Simulation summary

Sn-substituted Pca2₁ ZrO2, 6.25% of cation sites, film orientation (111), biaxial strain 0%, one Zr30Sn2O64 SQS, switching path: uniform, via Pbcm, oxygen through the cation planes by r2SCAN+rVV10 => transition-state cell volume normalized per cation site 33.29 Å3, calculated energy gap (at the transition state) 4.3 eV
Pca2₁ ZrO2 with 6.25% Er on cation sites, compensated by vacancies on 1.56% of O sites, (001) film, equibiaxial strain +2%, one SQS realization (Zr30Er2O63), lowest unconstrained path found for polarization switching in 32 f.u. by r2SCAN+rVV10 (remark: 4f levels left out) => transition-state cell volume normalized per cation site 35.31 Å3, calculated energy gap (at the transition state) 3.8 eV
Ce-doped antipolar orthorhombic Pbca HfO2 with 12.5% of the cation sites occupied by Ce, Hf28Ce4O64 SQS supercell, one configuration, matched to the polar phase's (111) plane at -2% biaxial strain, own lowest-energy orientation by r2SCAN+rVV10 => V per cation 33.26 Å3, mean in-plane stress (tensile positive) -7.1 GPa
polar orthorhombic (Pca21) ZrO2 with La on 6.25% of the cation sites and Ta on 6.25% of the cation sites, (001) film at 0% biaxial strain, one quasi-random Zr28La2Ta2O64 cell, uniform polarization reversal through the tetragonal structure by r2SCAN+rVV10 => transition-state cell volume normalized per cation site 34.55 Å3, calculated energy gap (at the transition state) 4.3 eV
Ge+Ce co-substituted Hf0.5Zr0.5O2 with the tetragonal P42/nmc structure (cation-site fractions: 3.12% Ge, 3.12% Ce), zero external stress, random alloy modelled by one Hf15Zr15GeCeO64 SQS by r2SCAN+rVV10 => V per cation 33.41 Å3
ZrO2 in the polar orthorhombic phase (space group Pca2_1, No. 29) with uncompensated V_O on 1.56% of O sites, (001) film, in-plane strain 0% (biaxial), Zr32O63 cell, uniform P → −P with polar and spacer layers swapped by r2SCAN+rVV10 => transition-state cell volume normalized per cation site 33.97 Å3, calculated energy gap (at the transition state) 1.6 eV
Sc-doped, O-deficient tetragonal ZrO2 (P42/nmc) with Sc on 12.5% of cation sites and compensating vacancies on 3.12% of O sites, Zr28Sc4O62 SQS supercell, one configuration, matched to the polar phase's (001) plane at +2% biaxial strain, own lowest-energy orientation by r2SCAN+rVV10 (remark: the tetragonal cell is distorted, and is tetragonal only on average) => V per cation 34.95 Å3, mean in-plane stress (tensile positive) 1.5 GPa
vacancy-compensated Eu-doped ZrO2 in the antipolar Pbca structure, 6.25% Eu on cation sites, 1.56% V_O on O sites, zero external stress, random alloy modelled by one Zr30Eu2O63 SQS by r2SCAN+rVV10 => V per cation 34.13 Å3
polar Pca2₁ phase of HfO2 with 3.12 cat.% Ca and 6.25 cat.% Nb, σ = 0, Hf29Nb2CaO64 SQS (one configuration), lowest path found for P reversal of 32 f.u., no constraint on the path by r2SCAN+rVV10 => transition-state cell volume normalized per cation site 32.89 Å3, calculated energy gap (at the transition state) 3.6 eV
zinc blende AlN with Ca on 6.25% of the cation sites and compensating vacancies on 2.08% of the N sites, stress-free, one quasi-random Al45Ca3N47 cell by r2SCAN+rVV10 => V per cation 21.51 Å3
Pca2₁ HfO2 with 6.25% Sc on cation sites, compensated by vacancies on 1.56% of O sites, Hf30Sc2O63 SQS supercell, one configuration, matched to the polar phase's (001) plane at 0% biaxial strain, own lowest-energy orientation by r2SCAN+rVV10 => V per cation 33.14 Å3, mean in-plane stress (tensile positive) 0.1 GPa
sphalerite-type Al0.67Sc0.33N with Mg and Si occupying 2.08% and 2.08% of the cation sublattice, respectively, zero external stress, random alloy modelled by one Al30Sc16SiMgN48 SQS by r2SCAN+rVV10 => V per cation 23.28 Å3